Calculations on a (110) film of Sr5MgIn4 (about 9 Å thick, with Ga for the outermost In) with GGA-PBEsol yield a density of states within about 0.2 eV of the Fermi level of 0.920 states/eV per atom.

Calculations on the (100) surface of tetragonal BaNiAuP (barium nickel gold phosphide) [P4/nmm] (7.7 Å thin film) with r²SCAN yield a density of states within about 0.2 eV of the Fermi level of 0.702 states/eV per atom.

Calculations on the (110) surface of tetragonal Ba-Mg-Ag compound Ba4Mg3Ag [P4/mmm] (14.8 Å thin film) with DFT-LDA yield a density of states within about 0.2 eV of the Fermi level of 0.853 states/eV per atom.

Calculations on the (110) surface of tetragonal Rh-Pt compound RhPt5 [P4/mmm] (7.8 Å thin film) with r2SCAN+SOC (remark: doubtful) yield a density of states within about 0.2 eV of the Fermi level of 1.550 states/eV per atom.